formula  space group  system  theory  remark  result  lab value
half-Heusler BiPdGd  -  -  MACE-MPA-0 (machine-learned potential)  -  formation energy per atom -0.95 eV per atom  -
RbIO₃ (100) surface  Pmn2₁, orthorhombic  film thickness 12.6 Å  r2SCAN  -  ionisation energy 6.28 eV  -
Hg₂Cd₂MgTe₅ (112̄0) surface  R3m, rhombohedral  film thickness 9.2 Å  PBEsol  -  specific surface energy 0.24 J m⁻²  -
Ba5Sb4  Cmce  (001) surface, 9.0 Å film  PBEsol  -  ionisation energy 2.70 eV  -
Au₂Nb (101̄0) surface  P6/mmm, hexagonal  film thickness 8.0 Å  TASK  -  D(E) averaged from about 0.2 eV below to about 0.2 eV above EF 0.736 states/eV per atom  -
IrRu (112̄0) surface  P6̄m2, hexagonal  film thickness 5.4 Å  r2SCAN  -  theoretical bandgap 0.00 eV  -
Au3Ag9Sn4  P3m1  -  optPBE-vdW  doubtful: it includes the strain energy of another functional's geometry  formation energy per atom 0.09 eV per atom  -
Ga₂In₃P₃Sb₂ (010) surface  Cm, monoclinic  film thickness 6.3 Å  HISS  -  ionisation energy 5.60 eV  -
Ca2Pt3AlSi4  C222  -  HSE03  -  D(E) averaged from about 0.4 eV below to about 0.4 eV above EF 0.303 states/eV per atom  -
Sb3Te2  R-3m  (11-20) surface, 10.5 Å film  r2SCAN  -  specific surface energy 0.44 J m⁻²  -
1T-TaS2  P-3m1  Y substituting for Ta, 1 in 9  r²SCAN-L  -  D(E) averaged from about 0.4 eV below to about 0.4 eV above EF 0.458 states/eV per atom  -
Ga₃In₂P₃As₂  R3m, rhombohedral  neutral Ga vacancy defect (VGa) (site 3 of 3), 40 atoms per supercell, pure elements as reference  r2SCAN  doubtful  ΔEf 4.40 eV  -
Rh₂SrAs₂ (001) surface  P2₁/c, monoclinic  film thickness 12.6 Å  HSE06  -  D(E) averaged from about 0.4 eV below to about 0.4 eV above EF 0.254 states/eV per atom  -
SrBaGeO₄  P2₁/m, monoclinic  -  MS-PBEl  doubtful: it includes the strain energy of another functional's geometry  formation energy per atom -2.47 eV per atom  -
Pd₅Mo (010) surface  Cmmm, orthorhombic  film thickness 11.6 Å  r²SCAN+SOC  -  D(E) averaged from about 0.2 eV below to about 0.2 eV above EF 0.847 states/eV per atom  -
Hf2ZrTiN4  P4/mmm  Nb substituting for Zr, 1 in 4  r²SCAN+SOC  doubtful: it includes the strain energy of another functional's geometry  energy of substitution 1.39 eV  -
Hf2Zr2VN5  C2/m  (100) surface, 13.7 Å film  r2SCAN  -  specific surface energy 2.85 J m⁻²  -
La2Ir2Pt2P3  I-4m2  As substituting for P (5-fold site), 1 in 12  PBEsol  doubtful: it relaxed to a cell whose proportions differ from the given one's by over 8%  D(E) averaged from about 0.4 eV below to about 0.4 eV above EF 0.351 states/eV per atom  -
Ti3Cu2Al  P4/mmm  neutral H interstitial, 24-atom cell, from the pure elements  LDA  doubtful: it includes the strain energy of another functional's geometry  ΔEf -0.69 eV  -
Cu₄Pt₅Mo (101) surface  P4/mmm, tetragonal  film thickness 8.2 Å  optPBE-vdW  doubtful: it includes the strain energy of another functional's geometry  specific surface energy 1.96 J m⁻²  -
Nb2CoPt  P4/mmm  neutral Co vacancy, 32-atom cell, from the pure elements  PBEsol  -  ΔEf 2.40 eV  -
Al₄Ni₁₆Nb₃Ta  P4̄3m, cubic  -  PBEsol  -  volume per atom 12.1 Å^3/atom  -
AlNiNO (100) surface  P4/nmm, tetragonal  film thickness 7.1 Å  PBEsol+DMFT  -  theoretical bandgap 0.00 eV  -
Ga₂PdHf (100) surface  Pnma, orthorhombic  film thickness 16.3 Å  HSE12s+SOC  doubtful: it includes the strain energy of another functional's geometry  specific surface energy 1.86 J m⁻²  -
gupeiite (Fe₃Si)  -  -  MS2  doubtful: the cells may be in different spin or electronic states, so their differences needn't come from the stated change  net spin moment 1.00 μ_B/atom  saturation moment per atom 1.27 μB (D0_3, 6.5 K, bulk, prepared at 800 C)
ZnHg₂STe₂  Cm, monoclinic  -  PBEsol  -  formation energy per atom -0.23 eV per atom  -
Ir₂Sc₂O₇  Fd3̄m, cubic  neutral O interstitial (Oᵢ), 44 atoms per supercell, pure elements as reference  MACE-MPA-0 (machine-learned potential)  -  ΔEf 0.50 eV  -
V₃Sc₂O₈ (100) surface  C2/m, monoclinic  film thickness 9.9 Å  r²SCAN+rVV10  -  ionisation energy 1.71 eV  -
Pd₂Pt₄Nb  -  (110) film, roughly 11 angstroms thick, using the ordered phase's crystallographic axes, outermost palladium atoms replaced by gold  PBEsol  -  work function Φ 5.28 eV  -
SnMgCs₂S₄  I4̄2m, tetragonal  -  LDA  doubtful: it includes the strain energy of another functional's geometry  formation energy per atom -1.13 eV per atom  -
Sc8CN3S3  R-3m  neutral N vacancy, 30-atom cell, from the pure elements  PBEsol  -  ΔEf 4.42 eV  -
Ta4Nb2VC7  R3m  Si substituting for C (site 6 of 7), 4.76% Si  optB88-vdW  -  D(E) averaged from about 0.4 eV below to about 0.4 eV above EF 0.381 states/eV per atom  -